- fluorinated (110) face of rutile-phase SnO2 carrying 4.7 terminal and 4.7 bridging fluorine atoms per square nanometer, Cl atom (in Cl2MoO2; bonded to Mo; one of 2 alike) of reacted MoO2Cl2 (turned into Cl2FMoO2 (with F from the slab, on F and Sn)), at a coverage of 0.78/nm²: r²SCAN+rVV10 (remark: other products may be lower) bonded Cl–Mo distance 2.29 angstrom, height z (z = 0 at the top heavy atom of the adsorbate-free surface) 2.9 angstrom
- bare Ir(111), Cl atom (in Cl4Mo; bonded to Mo) of the adsorbed product of the step MoCl5 → MoCl4* + Cl*, coverage 0.98 per nm²: r²SCAN+rVV10 (remark: the product may have lower forms) bonded Cl–Mo distance 2.28 angstrom, height z (z = 0 at the top heavy atom of the adsorbate-free surface) 3.8 angstrom